Calculated properties

* TaNbCr4 [F-43m], +2% biaxial strain in the (001) plane: SevenNet-l3i5 (machine-learned potential) average volume per atom 14 A^3/atom